DFT results

orthorhombic Cs2BrCl5 (space group No. 26)
functional: r2SCAN+rVV10
E_f: -1.3 eV atom⁻¹

orthorhombic CsBr2F (space group No. 26)
functional: r2SCAN
E_f: -1.5 eV atom⁻¹

trigonal lead titanium chloride PbTi4Cl4 (space group No. 164)
functional: optB86b-vdW
E_f: -1.1 eV atom⁻¹

tetragonal copper mercury iodide Cu2HgI4 (space group No. 82)
functional: r2SCAN+D4
E_f: -0.3 eV atom⁻¹

rhombohedral zirconium bromide ZrBr2 (space group No. 160)
functional: rev-vdW-DF2
E_f: -1.4 eV atom⁻¹
experiment: ZrBr2 (phase not stated): formation enthalpy -96.7 kcal/mol (298 K)

perite (PbBiO2Cl)
functional: r2SCAN
E_f: -1.4 eV atom⁻¹

Mg5CuSn3 (space group P3m1)
functional: r2SCAN
E_f: -0.1 eV atom⁻¹

tetragonal LiBTe2 (space group No. 122)
functional: r2SCAN
E_f: -0.3 eV atom⁻¹

triclinic nickel copper phosphide Ni3CuP8 (space group No. 2)
functional: r2SCAN
E_f: -0.3 eV atom⁻¹

orthorhombic Cs2TeSe4 (space group No. 63)
functional: r2SCAN+rVV10
E_f: -0.8 eV atom⁻¹

rhombohedral platinum bromide PtBr2 (space group No. 148)
functional: r2SCAN+rVV10
E_f: -0.2 eV atom⁻¹
experiment: PtBr2 (phase not stated): formation enthalpy -82 kJ/mol (298 K)

monoclinic KSbBr4 (space group No. 15)
functional: r2SCAN+rVV10
E_f: -1.1 eV atom⁻¹